Simulation summary

Within r2SCAN meta-GGA, Zr2Se3 (space group R-3, #148) is found to have a density of states within about 0.4 eV of the Fermi level of 0.449 states/eV per atom.
Zr4SO3H4Br4 (space group R3m, #160) was studied in r2SCAN+D3(BJ), where its formation energy equals -1.84 eV per atom.
Li2TaBiO6 (space group R3) was studied in HLE17, where its calculated widest gap near the Fermi level equals 1.710 eV and its calculated gap between filled and empty levels equals 1.710 eV.
A neutral Ru-on-Pt antisite in RuPtAgAl (space group F-43m) (32-atom cell, from the pure elements) was studied in PET-OMAD-S (machine-learned potential), where its formation energy equals 1.52 eV.
As_Sb (site 3 of 7) in In2Ga2Al3Sb7 (space group P1, #1) (1 in 14) was studied in r2SCAN50, where its calculated widest gap near the Fermi level equals 3.051 eV and its calculated gap between filled and empty levels equals 3.051 eV.
Neutral V_Se (site 2 of 3) in a sheet of Hf2Pt2S3Se5 (36-atom cell) was studied in HSE06 hybrid DFT, where its height between the outermost atoms equals 3.565 Å, its mean outward shift of the defect site's first shell of neighbours equals 0.254 Å and its largest shift of a host atom equals 0.688 Å.
Within DFT-LDA, Al6PAs5 (space group C2) (remark: doubtful: it includes the strain energy of another functional's geometry) is found to have a formation energy of -0.49 eV per atom.
Neutral V_Ni (site 1 of 3) in La2Ni4GeSi3 (space group P-4m2, #115) (30-atom cell, from the pure elements) was studied in AM05 (remark: doubtful: it includes the strain energy of another functional's geometry), where its formation energy equals 1.86 eV.
Within r2SCAN meta-GGA, P_Si (site 5 of 7) in Si7C (space group Pm, #6) (7.14% P) is found to have a density of states within about 0.4 eV of the Fermi level of 0.190 states/eV per atom.
Neutral As_Pt in YPtAs (space group P63/mmc, #194) (36-atom cell) was studied in MGGAC, where its density of states within about 0.4 eV of the Fermi level equals 0.300 states/eV per atom.
Zn3Mo2O9 (space group P21/m, #11) was studied in HSE06 hybrid DFT, where its calculated widest gap near the Fermi level equals 4.475 eV and its calculated gap between filled and empty levels equals 4.475 eV.
Within MS-B86bl, Ti substituting for Hf in Hf2Ge (space group I4/mcm) (1 in 16) (remark: doubtful: it includes the strain energy of another functional's geometry) is found to have a substitution energy of 0.26 eV.
TaWMo2 (space group P4/mmm, #123) was studied in HSE06 hybrid DFT (remark: doubtful: it includes the strain energy of another functional's geometry), where its formation energy equals -0.15 eV per atom.
RbLiCl2 (space group Cmcm) was studied in r2SCAN meta-GGA, where its formation energy equals -2.16 eV per atom.
Neutral Li_i in hexagonal Ge2Bi2Te5 (36-atom cell, from the pure elements) was studied in rVV10, where its formation energy equals -0.87 eV.
Within HSE06 hybrid DFT, the (100) WSi2C3 surface (space group Imm2, #44) (9.1 Å film) is found to have a density of states within about 0.2 eV of the Fermi level of 0.200 states/eV per atom.